## rhombohedral Sc3AlO6 (space group R-3)
MACE-MPA-0 (machine-learned potential) results
Voigt–Reuss–Hill shear modulus: 83.64 GPa
VRH Young's modulus: 214.9 GPa
second-order elastic constant C11: 293.2 GPa
second-order elastic constant C12: 98.13 GPa
second-order elastic constant C13: 118.3 GPa
second-order elastic constant C33: 245.5 GPa

## tetragonal Cs2RuClBr5 (space group I4mm)
PET-OMat-S (machine-learned potential) results
Voigt–Reuss–Hill shear modulus: 5.09 GPa
VRH Young's modulus: 12.65 GPa
second-order elastic constant C11: 15.33 GPa
second-order elastic constant C12: 2.64 GPa
second-order elastic constant C13: 5.86 GPa
second-order elastic constant C33: 14.16 GPa